DFT results

At the the study of doping limits (r2SCAN+rVV10, against HSE06's band edges) level, GaSiSe₃ (space group R3̄, rhombohedral) shows a p-type doping limit above the valence-band top of 0.63 eV and a n-type doping limit below the conduction-band bottom of -0.093 eV. At the r2SCAN meta-GGA level, the (130) surface of Nb3SnC (space group Cmcm) (slab: large) shows an adsorption energy of H by r2SCAN of -1.092 eV. According to r2SCAN+rVV10, CsCu₂VSe₄ (space group Ama2, orthorhombic) has an energy of formation of -0.8 eV per atom. At the r2SCAN meta-GGA level, Cu3Au-type Pt₃Sn shows a bulk modulus of 222 GPa. According to r2SCAN meta-GGA, Zr₂Ni₃Rh₃ (space group Pmmm, orthorhombic) has a bulk modulus of 202 GPa. At the r2SCAN meta-GGA level, CeHf₂N₄ (space group Pnma, orthorhombic) shows a volume of 13 Å³ per atom. At the r2SCAN meta-GGA level, CeFeSi (space group P4/nmm, tetragonal) shows a shear modulus of 37 GPa and a Young's modulus of 92 GPa. According to r2SCAN meta-GGA, a (312̄) slab of Sc₄Te₅ (space group C2/m, monoclinic) has a work function of 3.8 eV. According to r2SCAN+rVV10, alpha-Zn3P2 (space group P42/nmc) has a density of 4.75 g/cm³, an energy above competing phases of -57 meV/atom and a cohesive energy of 2.68 eV/atom. In experiments on it, the density is 4.54 g/cm³ (tetragonal, X-ray). According to r2SCAN meta-GGA, Nb₅Al₃ (space group I4/mcm, tetragonal) has a computed band gap of 0.0 eV. At the the study of a defect in HSE06 (with r2SCAN's lattice and size correction) level, Nb on Ho's site in KHoO2 (space group R-3m) (remark: 4f levels left out) shows a defect's donor level by HSE06, below the conduction-band bottom of 1.45 eV, a defect's acceptor level by HSE06, above the valence-band top of 4.70 eV and a defect's deepest level by HSE06, from the nearer band edge of 2.23 eV. According to HSE06 hybrid DFT, monticellite (calcium magnesium orthosilicate) (space group Pnma, orthorhombic) has a computed least direct gap of 6.52 eV, a density of 3.05 g/cm³ and an energy above competing phases of -17 meV/atom. When it is measured, the density is 3.04 g/cm³ (olivine, X-ray cell). According to the study of a defect (r2SCAN+rVV10, against HSE06's band edges), Bi substituting for Se in Ag₂In₂Se₃S (space group C2, monoclinic) has a defect's formation energy in mid-gap, under the growth that favours it of 2.16 eV. According to HSE06 hybrid DFT, K2ZrSi2O7 (space group P21/c) has a computed least direct gap of 6.46 eV and a computed band gap with spin-orbit coupling of 6.46 eV. At the r2SCAN+rVV10 level, CaLa₂Zn₈ (space group Immm, orthorhombic) shows a volume of 21 Å³ per atom. At the HSE06+D3 level, CsTbCdTe3 (space group Cmcm) shows a density of 6.24 g/cm³ and an energy above competing phases of -21 meV/atom. As measured, it has a density of 5.883 g/cm³ (orthorhombic, calculated from X-ray cell). According to r2SCAN+U+rVV10, a (111̄) slab of copper(II) iodate (space group P2₁, monoclinic) (remark: may be polar) has a surface energy of 0.7 J/m². According to r2SCAN+rVV10, InSbSe (space group P2₁/m, monoclinic) has a density of 5.70 g/cm³ and a cohesive energy of 3.12 eV/atom. According to r2SCAN+rVV10, KCd(NO2)3 (space group R3) has a net moment of 0.0 μB per atom. At the r2SCAN meta-GGA level, Sc₇TaB₂₄O₄₈ (space group P1, triclinic) shows a bulk modulus of 43 GPa. At the r2SCAN+rVV10 level, Ca2Ag2Hg (space group C2/m) shows an energy of formation of -0.4 eV per atom. At the band alignment (HSE06, as a correction to r2SCAN+rVV10) level, a (111) slab of Cs₂NaRhF₆ (space group Fm3̄m, cubic) (remark: about 1.0 eV more on a face of like energy) shows a limiting margin for splitting neutral water by HSE06 at the most stable face of 0.25 eV. At the r2SCAN meta-GGA level, MoMn₈Ni₉Al₁₈ (space group C2/m, monoclinic) shows a largest atomic moment of 3.12 μB, a magnetisation of 0.61 T, a size of the spin polarisation at Fermi level of 1 % and a lead of parallel spins over the best other order of 9 meV per magnetic atom. At the r2SCAN+rVV10 level, Sc₂SbS (space group Pnma, orthorhombic) shows an elongation of the equilibrium shape of 1.05, a flatness of the equilibrium shape of 1.032, a share of the equilibrium shape on its main form of face of 25 %, a mean surface energy of the equilibrium shape of 1.13 J/m², a formation energy of a 5 nm particle of -1.459 eV per atom and a sphericity of the equilibrium shape of 0.96.